We ran DFT (r2SCAN) on LiIO4 (space group P2/c, monoclinic) and found that its net moment is 0.00 μB/atom.